First-principles data

r2SCAN+rVV10//rev-vdW-DF2 run on AlCp adsorbed on Al/Ir-terminated IrAl(110) (remark: the same calculation in rev-vdW-DF2 missed its lab check) finished: formation energy (against AlCp(g)) = -3.92 eV, reaction energy of formation from solid aluminum, gaseous CH4 and gaseous H2 = 3.82 eV
HISS run on a-InGaZnO4 with interstitial O, at a site where it rests at charge 0 as a peroxide ion, with O bonded to In at 2.15 Å, Ga at 2.20 Å, In at 2.30 Å, and O bonded to Ga at 1.95 Å, Zn at 2.13 Å, Fermi level at the conduction band minimum, against ½O2 (remark: a learned potential made the glass; not checked against measurements, and a related check on crystals missed; a single hole may be bound too weakly; one site in one model; includes a lasting rearrangement of the glass) finished: ΔEf (charge -1) = 0.85 eV
optB88-vdW//rev-vdW-DF2 run on CH3C(CH3)N adsorbed on Si-terminated hexagonal MoSi2(10-11) (remark: the same calculation in rev-vdW-DF2 missed its lab check) finished: E_f [CH4(g)/NH3(g)/H2(g) reference] = 1.39 eV
r2SCAN+rVV10//rev-vdW-DF2 run on Ru(CH2C(CH)CH2)(CO)3* on Al-terminated RuAl(100) (remark: the same calculation in rev-vdW-DF2 missed its lab check) finished: formation energy referenced to solid Ru and gas-phase CH4, H2O and H2 = 8.99 eV
hybrid DFT (HSE06) run on F_O defect in a-In-Ga-Zn-O with a cation ratio of In:Ga:Zn = 5:1:3, n-type limit (EF at the CBM), chemical potentials set by ½F2 and ½O2, original first shell of the O site: Zn at 1.99 Å, In at 2.05 and 2.09 Å (remark: a learned potential made the glass; not checked against measurements; one site in one model) finished: ΔEf (charge +1) = -1.66 eV
hybrid DFT (HSE06) run on substitutional F on the O site in amorphous Ga-Zn-O (Ga:Zn = 1:2), n-type limit (EF at the CBM), chemical potentials set by ½F2 and ½O2, original first shell of the O site: Ga at 1.82 Å, Zn at 1.92 and 1.99 Å (remark: a learned potential made the glass; not checked against measurements; one site in one model; includes a lasting rearrangement of the glass) finished: ΔEf (charge -1) = 0.66 eV
DD-PBE0 run on interstitial oxygen in amorphous indium zinc oxide (In:Zn = 1:3), at a site where it rests at charge 0 as a peroxide ion, with O bonded to Zn at 1.95 Å, In at 2.21 Å, and O bonded to Zn at 1.95 Å, Zn at 2.06 Å, Fermi level at the conduction band minimum, against ½O2 (remark: a learned potential made the glass; not checked against measurements, and a related check on crystals missed; one site in one model; includes a lasting rearrangement of the glass) finished: ΔEf (charge -2) = -0.72 eV
RPBE//rev-vdW-DF2 run on CH3CH(CH3)O_ads on rhodium (111) (remark: the same calculation in rev-vdW-DF2 missed its lab check) finished: E_f [CH4(g)/H2O(g)/H2(g) reference] = 3.03 eV
optB88-vdW//rev-vdW-DF2 run on CNH2_ads on iridium (111) (remark: the same calculation in rev-vdW-DF2 missed its lab check) finished: E_f [CH4(g)/NH3(g)/H2(g) reference] = 0.54 eV
optB88-vdW//rev-vdW-DF2 run on O atom adsorbed on Ru(10-15) at a CO precoverage of 8.9 nm⁻², cell cross-section 1.35 nm^2 (remark: the same calculation in rev-vdW-DF2 missed its lab check on clean surfaces; the layer rearranges into a higher form than its reference, and a lower one may exist; the search may have missed a lower arrangement of the layer) finished: reaction energy of formation from gaseous H2O and gaseous H2 = 0.06 eV, ΔΔE_ads vs. clean surface (positive = weaker binding) = 0.89 eV
HISS run on O vacancy holding two H in amorphous In-Ga-Zn oxide (In:Ga:Zn = 2:1:1), average over sites, Fermi energy at the conduction band bottom, with respect to ½O2 and ½H2 (remark: a learned potential made the glass; not checked against measurements) finished: ΔEf (charge +2) = 3.65 eV, ΔEf (charge 0) = 4.18 eV
r2SCAN+rVV10//rev-vdW-DF2 run on CH3CCHCCH2 on the Al-terminated (001) surface of θ-phase CuAl2 (remark: the same calculation in rev-vdW-DF2 missed its lab check) finished: reaction energy of formation from gaseous CH4 and gaseous H2 = 5.13 eV
HISS run on F_O defect in a-In-Ga-Zn-O with a cation ratio of In:Ga:Zn = 4:1:1, O site, d(O–Ga) = 1.85, 1.87 Å and d(O–In) = 2.13 Å in the pristine structure, EF = E_CBM, chemical potentials from ½F2 and ½O2 (remark: a learned potential made the glass; not checked against measurements; one site in one model) finished: ΔEf (charge +1) = -0.40 eV
r2SCAN+rVV10//rev-vdW-DF2 run on CH3CH(CH3)O_ads on copper (111) (remark: the same calculation in rev-vdW-DF2 missed its lab check) finished: E_f [CH4(g)/H2O(g)/H2(g) reference] = 1.60 eV
DFT (r2SCAN) run on interstitial N2 molecule in a-GaZnO with Ga:Zn = 2:1, site next to a void, relaxing at q = 0 to an N2 molecule with no N–metal bonds, Fermi level at the CBM, referenced to gas-phase N2 (remark: a learned potential made the glass; not checked against measurements; without dispersion; one site in one model) finished: ΔEf (charge 0) = 0.05 eV
DFT (r2SCAN) run on interstitial fluorine in amorphous indium gallium oxide (In:Ga = 1:1), fluoride site at q = -1, bond lengths F–Ga 2.02 and 2.06 Å, F–In 2.40 Å, EF at the CBM, relative to ½F2 (remark: a learned potential made the glass; not checked against measurements; one site in one model) finished: ΔEf (charge -1) = -2.94 eV